Calculated properties

Calculations on Ti₁₀Li₄NaB₂₄ in P6/mmm, #191 with r2SCAN yield a G-modulus of 62 GPa and a modulus of elasticity of 148 GPa. With r2SCAN+rVV10, we obtain for the (001) surface of Ca3Cd7(OH)10Cl10 in P2/m an ionisation potential from a semi-local functional of 8.38 eV and an EA (semi-local DFT) of 6.56 eV. With r2SCAN, we obtain for the (001) surface of Ba9Sc2Hf6O23F2 in I4/mmm an adsorption energy of H₂O calculated with this run's functional of -0.60 eV. Calculations on the (010) surface of LiCu5Mg3Zn4Al4Se16 in P1 with r2SCAN (remark: may be polar) yield a surface energy σ of 0.49 J/m^2. With HSE06, we obtain for AgCuBeGeS4 in I-4 a valence band complexity factor Nv*K* from HSE06 of 1.5, a HSE06 hole effective mass along the lightest direction of 1.03 m_e, a HSE06 hole effective mass along the heaviest direction of 1.38 m_e, a HSE06 minimum direct VB1–VB2 splitting near the VBM of 0.12 eV, an assured HSE06 complexity factor for holes of 1.5 and an assured valence-band density of states effective mass at the HSE06 level of 1.62 m_e. With r2SCAN, we obtain for Zn4B6O12Se in I-43m a net magnetization of 0.00 μ_B/atom. With r2SCAN, we obtain for the (110) face of Nb₄Sn₇O₂₄ in P2/m, #10 (remark: may be polar) a surface energy σ of 1.45 J/m^2. With PBEsol, we obtain for Nb₂SnTlS₄ in P-3m1, #164 a density of 6.57 g/cm^3, an E_compound − E_competing phases of 42 meV per atom and a DOS at EF of 0.33 per eV per atom. Calculations on SnGa₄Mg₇Ag₄Se₁₆ in P1, #1 with HSEsol yield a net magnetization of 0.00 μ_B/atom. With RPBE against the same mixture relaxed again, we obtain for Ta6W5Sn2 in P4/mmm (compare: mixture) a RPBE energy relative to the mixture of competing phases of 35 meV per atom. Calculations on V₄FeMn₁₅N₂₀ in P4/m, #83 with r2SCAN yield an E_compound − E_competing phases of 49 meV per atom and a DOS at EF of 0.48 per eV per atom. Calculations on SnGa₂ZnLi₄O₈ in P4₃2₁2, #96 with HSE06 yield a calculated band-gap energy of 5.00 eV. Calculations on AgAl12O18 in P2/m with r2SCAN yield a density of 3.53 g/cm^3, a cohesive energy of 6.22 eV/atom and a DOS at EF of 0.02 per eV per atom. Calculations on Li3V4O12 in P-1 with HSE06 yield a calculated band-gap energy of 2.37 eV. Calculations on the (0001) face of ScB₃C₃ in R-3c, #167 with r2SCAN yield an electron work function of 2.51 eV. With r2SCAN+rVV10, we obtain for Hf₂₀KHTe₈ in P1, #1 a V/N of 24.3 Å³ per atom. With r2SCAN, we obtain for YScO₄ in P2₁/m, #11 a net magnetization of 0.00 μ_B/atom. With r2SCAN+rVV10, we obtain for ThCuCsTe₃ in Cmcm, #63 a ΔHf of -1.19 eV/atom. Calculations on CuBa₅As₃ in P6₃/mcm, #193 with vdW-DF-cx yield a V/N of 32.8 Å³ per atom. Calculations on Zr4V4Ge3Si in Pmmn with r2SCAN yield a largest atomic magnetic moment of 0.77 μB, a net magnetization of 0.00 T, a Fermi-level spin polarization magnitude of 0.00 % and an energy gain of the FM state over the most stable alternative spin configuration of -6 meV per magnetic atom. Calculations on UEuS₂ in R-3m, #166 with r2SCAN (remark: the magnetic order is undecided) yield a net magnetization of 2.48 μ_B/atom. Calculations on PtGeS in Pca2₁, #29 with r2SCAN yield a ΔHf of -0.68 eV/atom. Calculations on AlZn₆Cu₁₁PbGe₅Se₂₄ in P1, #1 with HSE06 yield a density of 5.43 g/cm^3 and an E_compound − E_competing phases of 55 meV per atom. Calculations on MgPt2Al in Fm-3m with r2SCAN yield a V/N of 14.8 Å³ per atom.